Computed values

Formula & System & Theory & Remark & Quadrupole coupling C_Q of ¹¹⁵In [MHz] \\
\hline
amorphous InGaZnO4 of low density (5.24 g/cm³) & In atom (bonded to 5 O; 3.85 Å from the defect) at an O vacancy holding one H (charge +1; as H on metal; the missing O was bonded to 2 Ga and 1 Zn; nearest metals Ga at 1.8 Å, Ga at 2.1 Å, Zn at 2.7 Å, In at 3.6 Å and In at 3.9 Å) & LAK on r2SCAN geometries & such values missed their lab check, which had only other elements; a learned potential made the glass & -210 \\